Crystal; Space group; Case; Method; Remark; Result
the reaction Hf(cyclo[C(CH2)CHCHCHCH])(MeCp)* → Hf(MeCp)* + cyclo[C(CH2)CHCHCHCH]* on Si-terminated HfSi(210) (axes b < c < a); -; -; harmonic transition-state theory on rev-vdW-DF2; "this method missed its lab check on barriers; an adsorbate's ring lies on the surface, and has nearly left its metal"; "lg(k_fwd/s⁻¹) at 200 °C 4.7; lg(k_fwd/s⁻¹) at 300 °C 6.3; lg(k_fwd/s⁻¹) at 400 °C 7.4"
vacant O site near the interface of SiO2 on 4H-SiC (0001) and (000-1); -; 2.6 Å into the amorphous SiO2 from interface 2, the C face, (000-1), of 4H-SiC against SiO2, total charge 0, reaction: Si-Si + H2 → Si-H + H-Si; HISS + transition-state theory with a kT/h prefactor; "one path at one site in one model; not checked against measurements"; "order of magnitude, log10(k/s⁻¹), of the forward rate with zero-point vibrational energy correction at 125 °C -14.3; order of magnitude, log10(k/s⁻¹), of the forward rate with zero-point vibrational energy correction at 400 °C -3.0; log10 of the reverse-reaction rate per second with zero-point vibrational energy correction, 125 °C -34.8; log10 of the reverse-reaction rate per second with zero-point vibrational energy correction, 400 °C -15.1"
Ga2O3 with an amorphous structure; -; "O atom (bonded to 3 Ga; 3.99 Å from the defect) at interstitial H (charge -1; as H on metal; nearest metals Ga at 1.5 Å, Ga at 2.5 Å, Ga at 2.8 Å, Ga at 3.2 Å and Ga at 3.4 Å)"; HSE06 on r²SCAN geometries; "such values missed their lab check; a learned potential made the glass; usually not the lowest form at this charge"; ¹⁷O QCC (C_Q) 6.04 MHz
HfO2; Pca21; Ti on Hf's site next to Y on Hf's site, charge 0, spin 1/2, about C1 symmetry, nucleus: Y with 7 O at 2.14 to 2.55 Å, part of the defect, 4.67 Å from the atom with the most spin; PBEsol on HSE06 geometries; "a lower, rearranged state exists; the electron may be partly the host's own"; Voronoi atomic spin population ρ 0.003 electrons
Ge(100)-(2×1), with one I on each dimer atom; -; etch step (*Ge)2(*GeI)GeI + HI(g) → (*Ge)2GeI2 + *GeHI (HI breaking the Ge-Ge dimer bond), 1.28 nm² cell; rev-vdW-DF2//r²SCAN+rVV10; r2SCAN+rVV10 missed its lab check on barriers; "activation energy from the adsorbed state 1.95 eV; transition state energy ETS referenced to the free reactants 1.72 eV; reverse activation barrier 0.87 eV; ΔE‡_overall (maximum of Ej − Ei with state j after state i) 1.95 eV"
amorphous In-Ga-Zn oxide (In:Ga:Zn = 5:1:3); -; "O atom (bonded to 1 In, 1 Ga and 2 Zn; 2.53 Å from the defect) at an O vacancy with one H 2.4 Å away (charge -1; as H on metal; the missing O was bonded to 2 In, 1 Ga and 1 Zn; the metals nearest to the vacant site are In at 1.5 Å, In at 1.8 Å, Zn at 2.6 Å, Ga at 2.9 Å and Zn at 3.7 Å)"; LAK on r²SCAN geometries; "such values missed their lab check; a learned potential made the glass; it may ionize in a larger cell; metals trap two of the electrons, and in HSE06 such forms are almost never as stable as charge +1"; ¹⁷O QCC (C_Q) 3.60 MHz
unpassivated GaP(110) surface; -; "etch step *GaCl + Cl2(g) → *GaCl-Cl + Cl (on 1 P), where Cl is shared with Ga (Cl2 splitting its Cl-Cl bond; once the site has reacted with 1 Cl2), simulation cell of 1.25 nm²"; r²SCAN+rVV10; -; "zero-point energy correction to the adsorption energy prior to reaction 0.02 eV; vibrational zero-point correction to the product energy with respect to the infinitely separated reactants 0.03 eV"
aqueous V-O scission with the HF/H3O⁺ pair as the etchant (VO(OH)2-OVO(OH)2 cluster for V2O5); -; microsolvated by 3 additional H2O, c(preassociated etchant) = 1 mol/L, entering ligand first adds to the metal center; PBE0-D3(BJ)/SMD//B3LYP-D4; "this method missed its lab check; the change with temperature is unreliable; the metal has fewer neighbors than in many solids, so may react far more easily than its film; the metal may hold too few waters; ωB97M-V's barriers on metals are below measured ones; forms with a further bridge, which can be much lower, were left out"; decadic logarithm of the Eyring–Polanyi rate per bond in s⁻¹ at 80 °C with the pre-formed etchant complex at 1 mol dm⁻³ 3.2